Simulation summary

Calculations on the gas-phase complex formed between SnCl4 and (CH3)3CNH2 before protolysis releases HCl and leaves Sn((CH3)3CNH)Cl3 (singlet) with ωB97X-D3(BJ) yield a H–Cl distance (bond formed in the reaction) of 2.62 Å and a Mayer bond order (MBO) of the H–Cl bond created during the reaction of 0.02.

Calculations on the third transition state in the aqueous cleavage of the Ga-O bond of GaF2(H2O)-OGa(OH)2(H2O) (a cluster model of Ga2O3) by HF with H3O⁺ (3 further explicit waters, etchant at 1 mol/L, its parts already together, a path on which the metal first binds the new group; at this point: Ga-O breaks and H transfer) with B3LYP-D4/C-PCM yield a length of the Ga–O bond to the leaving group of 2.446 Å and a magnitude of the imaginary vibrational frequency of 499 cm^-1.

With HSE06, we obtain for Si at the Al position in theta-aluminum(III) oxide (space group #12) (charge 0, spin 1/2, on the Al site with 4 O at a mean 1.77 Å, about C1 symmetry, nucleus: O with 3 Al at 1.77 to 1.85 Å, 3.22 Å from the atom with the most spin) (remark: this charge is never the stable one) a ¹⁷O isotropic hyperfine coupling constant of -45.6 MHz, an A_dip(¹⁷O) (A∥ = A_iso + 2A_dip) of -3.91 MHz, a nuclear quadrupole coupling constant of ¹⁷O of 2.88 MHz, a quadrupolar asymmetry parameter η_Q of 0.10, a net unpaired spin inside the atomic Voronoi polyhedron of 0.036 electrons and a net s-electron spin within the atom's projector augmented-wave sphere of 0.005 electrons.

Calculations on the O–vacancy complex (O_i–V_Cu) in CuAl2 (copper dialuminide) (space group #140) with RPBE (remark: not checked against measurements) yield an E_f − E_f,min for O sites, Cu-rich limit bounded by zero native defect formation energy of 1.10 eV, an E_f − E_f,min for O sites, Al-rich limit bounded by zero native defect formation energy of 0.35 eV and a relative formation energy of O (most stable site = 0) at chemical potentials midway between the two limits of 0.72 eV.

Calculations on an O atom (bonded to 3 In and 1 Zn at 1.95 to 2.21 Å) in In-Zn-O in the amorphous phase (In:Zn at. ratio 1:1) (defect-free, quenched sample 6) with LAK on r2SCAN geometries (remark: such values missed their lab check; a learned potential made the glass) yield a ¹⁷O quadrupolar coupling constant C_Q of 1.77 MHz.

With HSE06, we obtain for the Sc–vacancy complex (Sc_Ga–V_N) in wurtzite gallium mononitride (in its lowest form at each charge) (remark: not checked against measurements) a ΔE_f (q = 0) at a hydrostatic volume change ΔV/V_0 = -1.5% of 40 meV, a ΔE_f (q = 0) at a hydrostatic volume change ΔV/V_0 = +1.5% of -50 meV, a change in defect formation energy at -2% biaxial strain in the (001) plane for charge state 0 of -44 meV, a change in defect formation energy at +2% biaxial strain in the (001) plane for charge state 0 of -245 meV, a change in defect formation energy at -1% strain under uniaxial stress along [100] for charge state 0, most favorable orientation of 11 meV and a change in defect formation energy at +1% strain under uniaxial stress along [100] for charge state 0, most favorable orientation of -73 meV.

Calculations on Hf migration by the vacancy mechanism in TaN (space group P-62m) (on Ta's site, paired with a vacancy of Ta) with r2SCAN (remark: this method missed its lab check; may not be converged with the cell's size) yield an activation energy of diffusion at a fixed vacancy concentration of 3.80 eV.

Calculations on atomic Co on a single PtS2 sheet (1T polytype, isolated adatom) with r2SCAN+rVV10 (remark: this method missed its lab check on barriers; may depend on the cell and k-mesh; assumes that the spin changes freely along the path) yield a lowest hopping diffusion barrier of 0.211 eV.

With HSE06 ΔSCF on r2SCAN+rVV10 geometries, we obtain for a Si atom (in Cl5Si2; bonded to 2 Cl and Si, and to Si of the surface) of the adsorbed product of the step Si-H* + Si2Cl6 → Si-Si(SiCl3)Cl2* + HCl (SiCl3 = trichlorosilyl) on (2×1)-reconstructed Si0.5Ge0.5(100) with each dimer atom capped by a single H (coverage 0.82 per nm²) (remark: not checked against measurements; one random arrangement of the alloy; the product may have lower forms) a chemical shift ΔE_b of the silicon 2p3/2 binding energy relative to silicon bonded to 3 chlorine atoms and to silicon in Si2Cl6 vapour of -2.95 eV.

With r2SCAN+rVV10, we obtain for OH/Cu(110), clean surface (coverage 0.93 per nm², intact) a Bader charge on the adsorbate (net, positive for electron loss) of -0.59 e, a change in work function on adsorption (ΔΦ) of 0.03 eV and a modulus of the adsorbate's Hirshfeld-projected spin magnetic moment of 0.00 μ_B.

With r2SCAN on HSE06 geometries, we obtain for La on Zr's site next to interstitial H in monoclinic ZrO2 (space group P21/c) (charge -1, spin 1/2, about C1 symmetry, nucleus: Zr with 7 O at 2.06 to 2.28 Å, 3.58 Å from the atom with the most spin) (remark: hardly checked against measurements for such a metal; this charge is never the stable one; much of the isotropic part may be the PAW potential's error; the isotropic part is numerically unsure by about 3 MHz; the orbital term is left out, and may be large; the isotropic part lacks core polarization; in a test radical the isotropic part was over 25% off the all-electron value) a ⁹¹Zr isotropic hyperfine coupling constant of -7.29 MHz.

With LAK on r2SCAN geometries, we obtain for an In atom (neighbours O at 2.01, 2.05, 2.09, 2.18 and 2.37 Å; nearest metal Ga at 3.20 Å; 2.63 Å from the defect) at interstitial H (charge +1; as a hydroxyl; nearest metals Ga at 2.4 Å, Zn at 2.5 Å, In at 2.6 Å, In at 2.8 Å and Zn at 3.4 Å) in amorphous mixed oxide of indium, gallium and zinc in the atomic proportions 1:4:1 (remark: such values missed their lab check, which had only other elements; a learned potential made the glass; the sign means little, as η is near 1) a C_Q(¹¹⁵In) of -199 MHz and a η_Q of 0.96.